First-principles data

Q: What does DFT-r2SCAN give for RuAl in Pm-3m, no. 221 (in the RuSi lattice)?
A: The λe-ph is 0.353 and the average distance an electron travels between collisions at 300 K is 10.64 nm.

Task: estimate the DFT-r2SCAN result for C15 ZrZn2 in Fd-3m, no. 227 (-3% uniaxial strain parallel to [001]) (remark: doubtful: the k-mesh, or the interpolation on it, may be too coarse).
Answer: λe-ph 0.952

In the lab, unstrained Ir (Fm-3m) shows an electron–phonon coupling constant of 0.33 (by McMillan's formula, from Tc and Debye temperature with mu* = 0.13).
Task: estimate the DFT-r2SCAN result for fcc Ir in Fm-3m (+4.5% shear strain between [001] and [110]).
Answer: λe-ph 0.463 and average distance an electron travels between collisions at 300 K 7.909 nm

Task: estimate the DFT-r2SCAN result for cubic ReO3 in Pm-3m, no. 221 (remark: doubtful).
Answer: λe-ph 0.216 and average distance an electron travels between collisions at 300 K 24.37 nm

Task: estimate the DFT-r2SCAN result for PtIn2 in Fm-3m.
Answer: λe-ph 0.330 and average distance an electron travels between collisions at 300 K 17.68 nm

Q: What does DFT-r2SCAN give for CsCl-type CaCd?
A: The λe-ph is 0.353 and the average distance an electron travels between collisions at 300 K is 10.05 nm.

Q: What does DFT-PBEsol give for hcp Ba in P63/mmc?
A: The λe-ph is 0.396 and the average distance an electron travels between collisions at 300 K is 4.491 nm.

Task: estimate the DFT-PBEsol result for B2 IrAl in Pm-3m (at 4 GPa).
Answer: λe-ph 0.098 and average distance an electron travels between collisions at 300 K 118.5 nm

Q: What does DFT-PBEsol give for SrCd in Pm-3m, no. 221?
A: The λe-ph is 0.343 and the average distance an electron travels between collisions at 300 K is 7.947 nm.

Task: estimate the DFT-PBEsol result for MoP in P-6m2 (-0.75% uniaxial strain along [1-100]).
Answer: λe-ph 0.267 and average distance an electron travels between collisions at 300 K 11.33 nm

Q: What does DFT-r2SCAN give for LiCd in Fd-3m, no. 227 (in the LiAl lattice)?
A: The λe-ph is 0.344 and the average distance an electron travels between collisions at 300 K is 16.34 nm.

Experiment gives unstrained Pt (Fm-3m) an electron–phonon coupling constant of 0.6 (empirical, from tunnelling, Tc and specific heat).
Task: estimate the DFT-r2SCAN result for Pt (+3.6% shear, axes [110] and [001]).
Answer: λe-ph 0.696 and average distance an electron travels between collisions at 300 K 5.228 nm

Q: What does DFT-PBEsol give for L12 LaPd3 in Pm-3m, no. 221?
A: The λe-ph is 0.119 and the average distance an electron travels between collisions at 300 K is 26.66 nm.

In the lab, unstrained Ag (Fm-3m) shows an electron–phonon coupling constant of 0.1 (empirical, from tunnelling, Tc and specific heat).
Task: estimate the DFT-r2SCAN result for Ag in Fm-3m (+4.5% shear strain between [001] and [110]).
Answer: λe-ph 0.142 and average distance an electron travels between collisions at 300 K 49.03 nm

Q: What does DFT-PBEsol give for TiRu in Pm-3m, no. 221 (in the HfRu lattice)?
A: The λe-ph is 0.168 and the average distance an electron travels between collisions at 300 K is 23.14 nm.

Measurements on Li (phase not stated) find an electron–phonon coupling constant of 0.45 (point-contact (transport-like) lambda, free-electron model, point-contact spectroscopy).
Q: What does DFT-PBEsol give for body-centered cubic Li?
A: The λe-ph is 0.456 and the average distance an electron travels between collisions at 300 K is 11.48 nm.